| Crystal | Symmetry | Case | Theory | Remark | Result |
|---|---|---|---|---|---|
| hexagonal wurtzite AlN | - | (0001)-oriented film, +1% biaxial strain | r2SCAN+rVV10 | not checked against measurements | piezoelectrically stiffened longitudinal sound velocity along the c axis 10.97 km s⁻¹ |
| HZO | Pc, #7 | Al on the Hf site (AlHf), polar orthorhombic phase, Hf and Zr in alternate (001) planes, charge +1, spin 1, about C1 symmetry, nucleus: Hf with 7 O at 2.02 to 2.23 Å, 3.73 Å from the atom with the most spin | hybrid DFT (HSE06) | a lower, rearranged state exists; the isotropic part lacks core polarization | principal component of A(¹⁷⁷Hf) with the smallest absolute value -12.3 MHz; intermediate-magnitude principal value of the ¹⁷⁷Hf hyperfine tensor -12.8 MHz; principal component of A(¹⁷⁷Hf) with the largest absolute value -13.5 MHz |
| β-silicon nitride | P6<sub>3</sub>/m, #176 | Os on the Si site (OsSi), total magnetic moment 1 μB for q = -3 and 2 μB for q = -4 | hybrid DFT (HSE06) | one charge is never the lowest (negative U); the spin is unsure; an unsure charge correction | configuration coordinate displacement ΔQ for the -3/-4 transition 1.86 amu^½ Å; largest single-atom relaxation between charge states -3 and -4 0.24 Å |
| low-density non-crystalline InGaZnO<sub>4</sub> (mass density 5.53 g/cm³) | - | O atom (neighbours Zn at 1.96 Å (which has 4 O), In at 2.10 Å (4 O), In at 2.28 Å (5 O), In at 2.33 Å (5 O); 2.72 Å from the defect) at an O vacancy (charge +1; the missing O was bonded to 4 In; nearest metals In at 2.2 Å, In at 2.3 Å, In at 2.5 Å, In at 2.5 Å and Ga at 3.5 Å) | HSE06 on r2SCAN geometries | not checked against measurements; a learned potential made the glass; this form is never the stable one in HSE06 | ¹⁷O isotropic hyperfine coupling constant -58.8 MHz; ¹⁷O hyperfine principal value (smallest in magnitude) -48.9 MHz; principal ¹⁷O hyperfine coupling constant of intermediate magnitude -49.1 MHz; principal value of A(¹⁷O) with the largest magnitude -78.3 MHz |